Simulation summary

| Compound | Space group | Method | Result |
|---|---|---|---|
| Y8Zn2Ga | C2/m | r²SCAN | quadrupole coupling size (Ga) 10.2 MHz; highest NQR line (Ga) 5.17 MHz |
| La2MgAs2 | P4/mbm | r²SCAN+rVV10 | quadrupole coupling size (Mg) 4.47 MHz; highest NQR line (Mg) 1.34 MHz; field gradient Vzz (As) 9.81 ×10²¹ V/m²; field gradient's asymmetry (As) 0.22; quadrupole coupling size (As) 73.7 MHz; highest NQR line (As) 37.2 MHz |
| Zn6CuPd | C2/m | r²SCAN | quadrupole coupling size (Cu) 7.89 MHz; highest NQR line (Cu) 4.28 MHz |
| NiLa2Ba2Te2O12 | R-3 | r²SCAN+U | quadrupole coupling size (La) 22.1 MHz; highest NQR line (La) 4.74 MHz; field gradient Vzz (Ni) 0.113 ×10²¹ V/m²; field gradient's asymmetry (Ni) 0.50; quadrupole coupling size (Ni) 0.443 MHz; highest NQR line (Ni) 0.231 MHz |
| C6H10Ba2O12S2 | P21/m | r²SCAN+rVV10 | quadrupole coupling size (S) 3.89 MHz; highest NQR line (S) 2.00 MHz |
| BeScB4 | Pbam | r²SCAN | quadrupole coupling size (Be) 0.057 MHz; highest NQR line (Be) 0.030 MHz |
| PtNi2V | I4/mmm | r²SCAN | quadrupole coupling size (Ni) 0.222 MHz; highest NQR line (Ni) 0.111 MHz |
| CaMg2CuAu4 | R-3m | r²SCAN | quadrupole coupling size (Mg) 7.03 MHz; highest NQR line (Mg) 2.11 MHz; field gradient Vzz (Cu) -0.28 ×10²¹ V/m²; field gradient's asymmetry (Cu) 0.00; quadrupole coupling size (Cu) 1.46 MHz; highest NQR line (Cu) 0.732 MHz |
| BeLi2Br4 | I-42m | r²SCAN+rVV10 | quadrupole coupling size (Be) 0.032 MHz; highest NQR line (Be) 0.016 MHz; field gradient Vzz (Br) 15.1 ×10²¹ V/m²; field gradient's asymmetry (Br) 0.56; quadrupole coupling size (Br) 113 MHz; highest NQR line (Br) 59.1 MHz |
| Ag2MnB2O6 | R-3 | r²SCAN+U | quadrupole coupling size (O) 4.97 MHz; highest NQR line (O) 1.37 MHz |
| AlCrRu2 | P4/mmm | r²SCAN | quadrupole coupling size (Cr) 8.57 MHz; highest NQR line (Cr) 4.28 MHz; field gradient Vzz (Al) -0.57 ×10²¹ V/m²; field gradient's asymmetry (Al) 0.00; quadrupole coupling size (Al) 2.00 MHz; highest NQR line (Al) 0.601 MHz |
| Fe6CoPd | R-3m | r²SCAN | quadrupole coupling size (Pd) 14.5 MHz; highest NQR line (Pd) 4.34 MHz |
| AlGa2Ti6 | P-62m | r²SCAN | quadrupole coupling size (Al) 7.73 MHz; highest NQR line (Al) 2.32 MHz |
| MnLiK2Cl6 | P-3m1 | r²SCAN+U+rVV10 | quadrupole coupling size (Li) 0.047 MHz; highest NQR line (Li) 0.023 MHz; field gradient Vzz (Mn) -0.22 ×10²¹ V/m²; field gradient's asymmetry (Mn) 0.00; quadrupole coupling size (Mn) 1.73 MHz; highest NQR line (Mn) 0.518 MHz |
| PbPd2Sr2 | C2/c | r²SCAN | quadrupole coupling size (Pd) 170 MHz; highest NQR line (Pd) 49.5 MHz; field gradient Vzz (Pb) 7.30 ×10²¹ V/m²; field gradient's asymmetry (Pb) 0.61 |
| Al3Pd2Gd | P6/mmm | r²SCAN | quadrupole coupling size (Pd) 20.5 MHz; highest NQR line (Pd) 6.13 MHz; field gradient Vzz (Al) -1.95 ×10²¹ V/m²; field gradient's asymmetry (Al) 0.54; quadrupole coupling size (Al) 6.92 MHz; highest NQR line (Al) 1.98 MHz |
| InPd2Pu2 | P4/mbm | r²SCAN | quadrupole coupling size (In) 142 MHz; highest NQR line (In) 23.4 MHz |
| K2ZnCr2O8·2H2O | C2/c | r²SCAN | quadrupole coupling size (Zn) 2.78 MHz; highest NQR line (Zn) 0.788 MHz; field gradient Vzz (Cr) 0.75 ×10²¹ V/m²; field gradient's asymmetry (Cr) 0.84; quadrupole coupling size (Cr) 2.71 MHz; highest NQR line (Cr) 1.51 MHz |
| IrPdCaO6 | P-31c | r²SCAN | quadrupole coupling size (O) 5.29 MHz; highest NQR line (O) 1.46 MHz |
| MgMnVP2O8F2 | P1 | r²SCAN+U | quadrupole coupling size (Mn) 39.4 MHz; highest NQR line (Mn) 11.2 MHz; field gradient Vzz (V) 6.56 ×10²¹ V/m²; field gradient's asymmetry (V) 0.51; quadrupole coupling size (V) 8.24 MHz; highest NQR line (V) 1.72 MHz |
| RuCo3Ta2 | P63/mmc | r²SCAN | quadrupole coupling size (Co) 22.8 MHz; highest NQR line (Co) 4.89 MHz; field gradient Vzz (Ru) -0.89 ×10²¹ V/m²; field gradient's asymmetry (Ru) 0.75; quadrupole coupling size (Ru) 9.94 MHz; highest NQR line (Ru) 2.74 MHz |
| VNbMnO6 | Cm | r²SCAN+U | quadrupole coupling size (Nb) 56.2 MHz; highest NQR line (Nb) 9.37 MHz; field gradient Vzz (V) -3.84 ×10²¹ V/m²; field gradient's asymmetry (V) 0.83; quadrupole coupling size (V) 4.83 MHz; highest NQR line (V) 0.958 MHz |
| C18H16ClNO | P21 | r²SCAN+rVV10 | quadrupole coupling size (N) 6.73 MHz; highest NQR line (N) 6.18 MHz; field gradient Vzz (Cl) 34.9 ×10²¹ V/m²; field gradient's asymmetry (Cl) 0.09; quadrupole coupling size (Cl) 69.0 MHz; highest NQR line (Cl) 34.6 MHz |
| RbBS2O8 | P4/ncc | r²SCAN | quadrupole coupling size (B) 0.172 MHz; highest NQR line (B) 0.086 MHz; field gradient Vzz (S) -7.00 ×10²¹ V/m²; field gradient's asymmetry (S) 0.79; quadrupole coupling size (S) 11.7 MHz; highest NQR line (S) 6.45 MHz |